Calculated properties

Calculations on the initial uptake of MoCl5 after the inhibitor (dimethylamino)trimethylsilane (100 Pa; a layer with a one-molecule gap in each cell wherever it stays, which leaves bare Al2O3 with none) on bare Mo(110) versus bare amorphous Al2O3 (p<sub>precursor</sub> = 10 Pa) with transition-state theory on optB88-vdW//r2SCAN+rVV10 (no better than guessing on published processes) (remark: r2SCAN+rVV10 missed its lab check on sticking probabilities; first steps on ideal surfaces, not a film's selectivity; one patch of a glass that a learned potential made; this approach missed its lab check on selectivity; uptake on Mo(110) may be too high; uptake on bare Al2O3 may be too high) yield a log10 of the uptake rate on Mo(110) over that on bare Al2O3 (250 °C) of 0.0, a log10 of the uptake rate on Mo(110) over that on bare Al2O3 (400 °C) of 0.0 and a log10 of the uptake rate on Mo(110) over that on bare Al2O3 (550 °C) of 0.3.